First-principles data

optPBE-vdW run on rhombohedral NaLaTl₂I₆ in R3, no. 146 finished: lowest q = 0 optical phonon frequency ν_opt (minus sign if imaginary) = 24.44 cm⁻¹
DFT-LDA run on tetragonal AuAlGeSe₄ in I4̄, no. 82 finished: lowest q = 0 optical phonon frequency ν_opt (minus sign if imaginary) = 35.88 cm⁻¹